Computed values

MnGa4 (Im-3m, cubic), Pt_{Mn} center, 1-in-8 replacement by DFT (r2SCAN) → N(E) within ~0.4 eV of E_F 0.343 states/eV per atom, DOS spin polarization near E_F 20.30 %, largest local spin magnetic moment μ_spin 2.197 μB